{"formula": "[Ni(SO4)2(H2O)4]²⁻ anion in water", "case": "octahedral, triplet, ligand bound by 2 sulfuryl O; ligand, in any protonation state: sulfate", "xc": "ωB97M-V/SMD//B3LYP-D4 with 12 explicit outer waters", "remark": "a structure keeps a stray imaginary mode", "total intrinsic atomic orbital charge on the outer waters [e]": -0.36}
{"formula": "aqueous [Sb(SO4)(OH)(H2O)3]", "case": "square pyramidal, singlet, ligand bound by 1 sulfuryl O; ligand, in any protonation state: sulfate", "xc": "ωB97M-V/SMD//B3LYP-D4 with 12 explicit outer waters", "total intrinsic atomic orbital charge on the outer waters [e]": 0.02}
{"formula": "[SiO(C3H4O3)(OH)2]²⁻ anion in water", "case": "tetrahedral, singlet, ligand bound by 1 alcohol O; ligand, in any protonation state: L-lactate", "xc": "ωB97M-V/SMD//B3LYP-D4 with 12 explicit outer waters", "total intrinsic atomic orbital charge on the outer waters [e]": -0.62}
{"formula": "aqueous [Co(NH3)(OH)(H2O)4]⁺", "case": "octahedral, quartet", "xc": "ωB97M-V/SMD//B3LYP-D4 with 12 explicit outer waters", "remark": "a structure keeps a stray imaginary mode", "total intrinsic atomic orbital charge on the outer waters [e]": 0.15}
{"formula": "aqueous [Ag(NH3)(H2O)]⁺", "case": "linear, singlet", "xc": "ωB97M-V/SMD//B3LYP-D4 with 12 explicit outer waters", "total intrinsic atomic orbital charge on the outer waters [e]": 0.18}
{"formula": "aqueous [Cu(C4H4NO2)(H2O)4]⁺", "case": "square pyramidal, doublet, ligand bound by 1 amide N; ligand, in any protonation state: succinimidate", "xc": "ωB97M-V/SMD//B3LYP-D4 with 12 explicit outer waters", "total intrinsic atomic orbital charge on the outer waters [e]": 0.34}
{"formula": "[Au(C2H3N3)(OH)] dissolved in water", "case": "linear, singlet, ligand bound by 1 ring N, protonated at ring N; ligand, in any protonation state: 1,2,4-triazole", "xc": "ωB97M-V/SMD//B3LYP-D4 with 12 explicit outer waters", "total intrinsic atomic orbital charge on the outer waters [e]": -0.15}
{"formula": "aqueous [TeF5(H2O)]⁻ ion", "case": "octahedral, S = 0", "xc": "ωB97M-V/SMD//B3LYP-D4 with 12 explicit outer waters", "total intrinsic atomic orbital charge on the outer waters [e]": -0.15}
{"formula": "[Ni(C2H4N4)(OH)(H2O)4]⁺ in aqueous solution", "case": "octahedral, triplet, ligand bound by 1 ring N, protonated at ring N; ligand, in any protonation state: 3-amino-1,2,4-triazole", "xc": "ωB97M-V/SMD//B3LYP-D4 with 12 explicit outer waters", "total intrinsic atomic orbital charge on the outer waters [e]": 0.21}
{"formula": "aqueous [AlF(H2O)5]²⁺", "case": "octahedral, singlet", "xc": "ωB97M-V/SMD//B3LYP-D4 with 12 explicit outer waters", "total intrinsic atomic orbital charge on the outer waters [e]": 0.71}
{"formula": "[Co(C2H8N2)2(H2O)2]2+ in water", "case": "octahedral, quartet, ligand bound by 4 amine N; ligand, in any protonation state: ethylenediamine", "xc": "ωB97M-V/SMD//B3LYP-D4 with 12 explicit outer waters", "total intrinsic atomic orbital charge on the outer waters [e]": 0.23}
{"formula": "aqueous [MnF(H2O)5]⁺", "case": "octahedral, sextet", "xc": "ωB97M-V/SMD//B3LYP-D4 with 12 explicit outer waters", "total intrinsic atomic orbital charge on the outer waters [e]": 0.30}
{"formula": "[SbF3(OH)2]²⁻ anion in water", "case": "square pyramidal, singlet", "xc": "ωB97M-V/SMD//B3LYP-D4 with 12 explicit outer waters", "total intrinsic atomic orbital charge on the outer waters [e]": -0.64}
{"formula": "[Ni(C7H5O2)(H2O)5]⁺ in aqueous solution", "case": "octahedral, triplet, ligand bound by 1 carboxyl O; ligand, in any protonation state: benzoate", "xc": "ωB97M-V/SMD//B3LYP-D4 with 12 explicit outer waters", "total intrinsic atomic orbital charge on the outer waters [e]": 0.34}
{"formula": "[Cu(C2H7O7P2)(H2O)4]⁺ in aqueous solution", "case": "octahedral, doublet, ligand bound by 1 alcohol OH and 1 phosphoryl O, protonated at coordinated alcohol O and phosphoryl O ×3; ligand, in any protonation state: 1-hydroxyethane-1,1-diphosphonate", "xc": "ωB97M-V/SMD//B3LYP-D4 with 12 explicit outer waters", "remark": "a structure keeps a stray imaginary mode", "total intrinsic atomic orbital charge on the outer waters [e]": 0.51}
{"formula": "[SeO2(OH)2] dissolved in water", "case": "singlet, tetrahedral structure", "xc": "ωB97M-V/SMD//B3LYP-D4 with 12 explicit outer waters", "remark": "a structure keeps a stray imaginary mode; a species often fell apart among outer waters", "total intrinsic atomic orbital charge on the outer waters [e]": 0.28}
{"formula": "aqueous [Cu(CO3)(H2O)]⁻ ion", "case": "linear, singlet, ligand bound by 1 O; ligand, in any protonation state: carbonate", "xc": "ωB97M-V/SMD//B3LYP-D4 with 12 explicit outer waters", "total intrinsic atomic orbital charge on the outer waters [e]": -0.25}
{"formula": "aqueous [VOF3(OH)(H2O)]⁻ ion", "case": "octahedral, S = 0", "xc": "ωB97M-V/SMD//B3LYP-D4 with 12 explicit outer waters", "total intrinsic atomic orbital charge on the outer waters [e]": -0.14}
{"formula": "aqueous [Ta(NCS)(OH)4(H2O)]", "case": "octahedral, singlet, ligand bound by 1 N; ligand, in any protonation state: thiocyanate", "xc": "ωB97M-V/SMD//B3LYP-D4 with 12 explicit outer waters", "total intrinsic atomic orbital charge on the outer waters [e]": 0.21}
{"formula": "aqueous [Fe(C3H2O4)2(H2O)2]⁻ ion", "case": "octahedral, sextet, ligand bound by 4 carboxyl O; ligand, in any protonation state: malonate", "xc": "ωB97M-V/SMD//B3LYP-D4 with 12 explicit outer waters", "total intrinsic atomic orbital charge on the outer waters [e]": -0.09}
{"formula": "aqueous [Ga(C6H4O2)2(H2O)]⁻ ion", "case": "trigonal bipyramidal, singlet, ligand bound by 4 phenolic O; ligand, in any protonation state: catecholate", "xc": "ωB97M-V/SMD//B3LYP-D4 with 12 explicit outer waters", "total intrinsic atomic orbital charge on the outer waters [e]": -0.20}
{"formula": "[Au(SO4)(H2O)3]⁺ in aqueous solution", "case": "square planar, singlet, ligand bound by 1 sulfuryl O; ligand, in any protonation state: sulfate", "xc": "ωB97M-V/SMD//B3LYP-D4 with 12 explicit outer waters", "total intrinsic atomic orbital charge on the outer waters [e]": 0.70}
{"formula": "[Ti(H3SiO4)(OH)3(H2O)2] dissolved in water", "case": "octahedral, singlet, ligand bound by 1 O, protonated at O ×3; ligand, in any protonation state: silicate", "xc": "ωB97M-V/SMD//B3LYP-D4 with 12 explicit outer waters", "total intrinsic atomic orbital charge on the outer waters [e]": 0.21}
{"formula": "aqueous [GeCl3(OH)2]⁻ ion", "case": "triangular bipyramid, multiplicity 1", "xc": "ωB97M-V/SMD//B3LYP-D4 with 12 explicit outer waters", "total intrinsic atomic orbital charge on the outer waters [e]": -0.14}